[DFT-HSE06] baddeleyite-type hafnium(IV) oxide, nearest-neighbor S_{O}–Ti_{Hf} pair, minimum-energy configuration at every charge state (remark: the supercell may bias an open shell's anisotropy; its two charges lie on unlike sites or axes; not checked against measurements): CTL (-1/-2) referenced to the valence band edge, cell volume changed hydrostatically by -1.5% = 5.222 eV, CTL (-1/-2) referenced to the valence band edge, cell volume changed hydrostatically by +1.5% = 5.271 eV, defect level E(-1/-2) − E_v, (001) biaxial strain of -2% = 5.538 eV, defect level E(-1/-2) − E_v, (001) biaxial strain of +2% = 5.016 eV, thermodynamic transition level ε(-1/-2) relative to the valence band maximum, uniaxial stress along [100] giving -1% strain = 5.277 eV, thermodynamic transition level ε(-1/-2) relative to the valence band maximum, uniaxial stress along [100] giving +1% strain = 5.200 eV
[DFT-HSE06] monoclinic zirconium(IV) oxide, nearest-neighbor Sr_{Zr}–H_{i} pair, minimum-energy configuration at every charge state (remark: the pair may not be bound; not checked against measurements): CTL (-1/-3) referenced to the valence band edge, cell volume changed hydrostatically by -1.5% = 4.395 eV, CTL (-1/-3) referenced to the valence band edge, cell volume changed hydrostatically by +1.5% = 4.410 eV, defect level E(-1/-3) − E_v, (001) biaxial strain of +2% = 4.383 eV, thermodynamic transition level ε(-1/-3) relative to the valence band maximum, uniaxial stress along [100] giving -1% strain = 4.402 eV, thermodynamic transition level ε(-1/-3) relative to the valence band maximum, uniaxial stress along [100] giving +1% strain = 4.386 eV
[DFT-HSE06] zinc-blende gallium monoarsenide, nearest-neighbor N_{As}–V_{Ga} pair, minimum-energy configuration at every charge state: CTL (-2/-3) referenced to the valence band edge, cell volume changed hydrostatically by -1.5% = 0.674 eV, CTL (-2/-3) referenced to the valence band edge, cell volume changed hydrostatically by +1.5% = 0.686 eV, defect level (-2/-3) above E_v with +2% biaxial strain in the (001) plane, in the energetically preferred orientation = 0.589 eV, defect level E(-2/-3) − E_v in the most stable orientation, uniaxially stressed along [110] to -1% strain = 0.653 eV, defect level E(-2/-3) − E_v in the most stable orientation, uniaxially stressed along [110] to +1% strain = 0.661 eV
[DFT-HSE06] rhombohedral lanthanum aluminium oxide, nearest-neighbor N_{O}–V_{Al} pair, minimum-energy configuration at every charge state (remark: rough, as the host's stress is far from linear; the pair may not be bound; the supercell may bias an open shell's anisotropy; not checked against measurements): CTL (+1/-3) referenced to the valence band edge, cell volume changed hydrostatically by -1.5% = 2.609 eV, CTL (+1/-3) referenced to the valence band edge, cell volume changed hydrostatically by +1.5% = 2.558 eV, defect level E(+1/-3) − E_v, (001) biaxial strain of +2% = 2.452 eV, defect level E(+1/-3) − E_v in the most stable orientation, uniaxially stressed along [100] to -1% strain = 2.505 eV, defect level E(+1/-3) − E_v in the most stable orientation, uniaxially stressed along [100] to +1% strain = 2.555 eV
[DFT-HSE06] wurtzite GaN (P63mc), Sc on Ga's site next to interstitial H, in its lowest form at each charge (remark: not checked against measurements): CTL (+1/-1) referenced to the valence band edge, cell volume changed hydrostatically by -1.5% = 2.767 eV, CTL (+1/-1) referenced to the valence band edge, cell volume changed hydrostatically by +1.5% = 2.755 eV, defect level E(+1/-1) − E_v, (001) biaxial strain of -2% = 2.681 eV, defect level E(+1/-1) − E_v, (001) biaxial strain of +2% = 2.691 eV, defect level E(+1/-1) − E_v in the most stable orientation, uniaxially stressed along [100] to -1% strain = 2.713 eV, defect level E(+1/-1) − E_v in the most stable orientation, uniaxially stressed along [100] to +1% strain = 2.744 eV
[DFT-HSE06] beta-Ga2O3 (C2/m), Zr on Ga's site next to a vacancy of Ga, in its lowest form at each charge (remark: the supercell may bias an open shell's anisotropy; its two charges lie on unlike sites or axes; not checked against measurements): CTL (0/-2) referenced to the valence band edge, cell volume changed hydrostatically by -1.5% = 1.878 eV, CTL (0/-2) referenced to the valence band edge, cell volume changed hydrostatically by +1.5% = 1.798 eV, defect level E(0/-2) − E_v, (001) biaxial strain of -2% = 1.838 eV, defect level E(0/-2) − E_v, (001) biaxial strain of +2% = 1.668 eV, thermodynamic transition level ε(0/-2) relative to the valence band maximum, uniaxial stress along [100] giving -1% strain = 1.864 eV, thermodynamic transition level ε(0/-2) relative to the valence band maximum, uniaxial stress along [100] giving +1% strain = 1.802 eV
[DFT-HSE06] α-aluminum(III) oxide (R-3c), nearest-neighbor Ga_{Al}–N_{O} pair, minimum-energy configuration at every charge state (remark: the spin is unsure; the supercell may bias an open shell's anisotropy; not checked against measurements): CTL (+1/0) referenced to the valence band edge, cell volume changed hydrostatically by -1.5% = 1.285 eV, CTL (+1/0) referenced to the valence band edge, cell volume changed hydrostatically by +1.5% = 1.343 eV, defect level E(+1/0) − E_v, (001) biaxial strain of -2% = 1.071 eV, defect level E(+1/0) − E_v, (001) biaxial strain of +2% = 1.342 eV, defect level E(+1/0) − E_v in the most stable orientation, uniaxially stressed along [100] to -1% strain = 1.282 eV, defect level E(+1/0) − E_v in the most stable orientation, uniaxially stressed along [100] to +1% strain = 1.320 eV
[DFT-HSE06] zinc-blende ZnS, Co_{Zn}, minimum-energy configuration at every charge state (remark: not checked against measurements): CTL (0/-1) referenced to the valence band edge, cell volume changed hydrostatically by -1.5% = 3.040 eV, CTL (0/-1) referenced to the valence band edge, cell volume changed hydrostatically by +1.5% = 3.076 eV, defect level (0/-1) above E_v with -2% biaxial strain in the (001) plane, in the energetically preferred orientation = 2.975 eV, defect level (0/-1) above E_v with +2% biaxial strain in the (001) plane, in the energetically preferred orientation = 2.974 eV, defect level E(0/-1) − E_v in the most stable orientation, uniaxially stressed along [110] to -1% strain = 3.007 eV, defect level E(0/-1) − E_v in the most stable orientation, uniaxially stressed along [110] to +1% strain = 3.033 eV